First-principles data

| formula | symmetry | case | measured | theory | remark | result |
|---|---|---|---|---|---|---|
| InNHF | Pmn21 | - | - | HSE06+D3 | - | calculated Eg 2.43 eV |
| MgBe10C4N2 | R-3m | - | - | DFT-r2SCAN | - | E_f -0.55 eV per atom |
| Ta2O5 | C2/c | - | Ta2O5 (orthorhombic): band gap 4.1 eV | DFT-HSE06 | - | calculated Eg 3.90 eV |
| ScAu2Al | Cmcm | - | - | DFT-r2SCAN | - | bulk modulus 119 GPa |
| In2Te | P-3m1 | (0001) surface | - | DFT-r2SCAN | on (0001), nearest to In | final-state energy for CO2 dissociation onto adjacent sites (r2SCAN) 0.68 eV |
| Mg5Zn14AlO(OH)20F19 | P1 | - | - | a fit to the RPA's screening (on r²SCAN's bands) | - | range-separation parameter 1.43 Å⁻¹ |
| K17Na12 | I-43m | - | - | DFT-r2SCAN | - | net magnetic moment μ 0.00 μB per atom |
| WCo2Be | Fm-3m | - | - | DFT-r2SCAN | - | E_f -0.03 eV per atom |
| Ga2SiO5 | Pnma | - | - | DFT-HSE06 | - | net magnetic moment μ 0.00 μB per atom |
| Th4C3N | R-3m | (01-18) surface | - | the study of adsorption in HSE06 (starting from r²SCAN's structures) | - | hydrogen adsorption energy calculated with the HSE06 hybrid functional -0.56 eV |
| pyrochlore Mn2Sb2O7 | - | (211) surface | - | r²SCAN+U | - | surface energy γ 1.04 J m⁻² |
| Al2Te5 | C2/c | - | - | r²SCAN+rVV10 | - | crystal density 4.79 g/cm^3; E_hull (compound itself excluded from the hull) 17 meV/atom; cohesive energy of the solid 3.23 eV per atom |